First-principles data

| Formula | Space group | Case | Method | Remark | Lowest principal value of the elastic dipole difference, saddle point minus orientation-averaged ground state (positive = expansive) [eV] | Middle eigenvalue of ΔP = P_saddle − ⟨P_ground state⟩, with ⟨ ⟩ the average over orientations (positive for lattice expansion) [eV] | Largest principal value of the saddle-point elastic dipole tensor relative to the orientationally averaged ground-state dipole tensor (positive for lattice expansion) [eV] |
|---|---|---|---|---|---|---|---|
| monoclinic HfZrO4 | Pc, #7 | aluminum hopping between interstitial positions, an ordered alloy, path: the lowest for long-range travel along one line, charge +3 | DFT (PBEsol) | a rival form or path lies close; not checked against measurements | -14.1 | -3.4 | 7.8 |
| wurtzite AlN | P6_3mc, #186 | aluminum-vacancy-assisted migration of aluminum-site zinc, path: the lowest for long-range travel within one plane, charge -4 | DFT (PBEsol) | the pair may not be bound; a rival form or path lies close; not checked against measurements | -11.3 | 0.2 | 4.1 |
| diamond cubic Si | Fd-3m | Ga migration by the interstitial mechanism, path: the lowest for long-range travel, charge +1 | hybrid DFT (HSE06) | the same calculation in r2SCAN missed its lab check | -9.1 | 6.8 | 6.8 |
| 4H-SiC | - | silicon-vacancy-assisted migration of silicon-site tellurium, path: the lowest for long-range travel within one plane, charge +1 | hybrid DFT (HSE06) | a rival form or path lies close; the supercell may bias an open shell's anisotropy; not checked against measurements | 7.1 | 15.1 | 30.4 |
| ferroelectric orthorhombic HfO2 | - | silver hopping between interstitial positions, path: the lowest for long-range travel along one line, charge 0 | hybrid DFT (HSE06) | a rival form or path lies close; the supercell may bias an open shell's anisotropy; not checked against measurements | -4.3 | 7.9 | 8.7 |
| wurtzite GaN | P63mc | W migration by the interstitial mechanism, path: the lowest for long-range travel within one plane, charge +3 | DD-r2SCAN | the supercell may bias an open shell's anisotropy; not checked against measurements | -6.1 | 2.7 | 8.7 |
| sapphire (Al2O3) | - | aluminum-vacancy-assisted migration of aluminum-site silicon, path: the lowest for long-range travel within one plane, charge -2 | DFT (PBEsol) | not checked against measurements | -2.9 | 9.0 | 13.4 |
| zinc-blende SiGe | F-43m | V migration by the interstitial mechanism, an ordered alloy, path: the lowest for long-range travel, charge +2 | hybrid DFT (HSE06) | not checked against measurements | 1.6 | 5.6 | 6.1 |